compound  symmetry  case  functional  result
Tl2ClI  -  2D sheet, under an in-plane biaxial strain of +3%  PBE  strain energy 7.031 meV per atom; mean in-plane 2D stress (positive = tensile) 0.603 N/m
KYSn2O6  No. 38  input geometry with Cm symmetry  AM05  total energy with respect to the Amm2 structure 0.00 meV per atom